Simulation summary

Compound & Symmetry & Method & Result \\
\hline
AcIO6Zn & P312 & r²SCAN shifted to the HSE06 gap & threshold energy for direct absorption of 1 per micrometer 4.88 eV; computed absorption edge offset above E_g 0.80 eV; threshold energy for direct absorption of 10 per micrometer 5.69 eV; absorption coefficient at 589 nm from direct transitions 0.00 per μm; theoretical maximum power conversion efficiency of a 0.5 μm thick solar cell from direct absorption 0.0 % \\
In2MgZr & Cmmm & DFT (r2SCAN) & average QTAIM atomic volume of Mg 7.7 Å^3; average QTAIM atomic volume of Zr 19.8 Å^3; average QTAIM atomic volume of In 30.2 Å^3 \\
Cr4Sc2Si5 & Ibam & DFT (r2SCAN) & C11 291 GPa; C12 48.7 GPa; C13 -5.1 GPa; C22 303 GPa; C23 17.4 GPa; C33 255 GPa \\
GeKTe3V & P21/m & r²SCAN+rVV10 & Curie point 157 K; mean-field transition temperature T_MF 874 K; Weiss temperature 874 K; energy span of the magnon dispersion 384 meV \\
KLiLa2Br8 & P2/m & r²SCAN+rVV10 & energy above the convex hull 110 meV/atom; cohesive energy E_c 3.96 eV per atom; ρ_calc 3.82 g cm⁻³ \\
BaBi2B4O10 & P21/c & DFT (r2SCAN) & electron effective mass 1.40 mₑ \\
MgNb2O8V2 & C2 & r²SCAN+U & m*_h (14° off [101]) 4.8 mₑ; effective hole mass m_h parallel to [10−1] 13 mₑ \\
Ni3Se4V & P-43m & hybrid DFT (HSE06) & computed energy gap 1.38 eV \\
AgH3C5O3S & P-1 & r²SCAN shifted to the HSE06 gap & n(0) 1.90; electronic contribution to the dielectric constant 3.60; n(589 nm) 1.97; long-wavelength birefringence 0.334; birefringence Δn at 589 nm 0.408; Abbe's number 16 \\
KNb2PS10 & Pca21 & r²SCAN+rVV10 & C11 104 GPa; C12 15.4 GPa; C13 11.5 GPa; C22 27.2 GPa; C23 11.2 GPa; C33 31.8 GPa \\
Br6LiMnTl & P312 & r²SCAN+U+rVV10 & Mn-projected spin moment magnitude from a calculation with spin-orbit coupling 4.51 Bohr magnetons \\
Pt5Rh4Zn & P4/mmm & DFT (r2SCAN) & CIELAB lightness L* 89; color coordinate a* 0.00; b* value 3; colour coordinate C* (CIELAB) 3 \\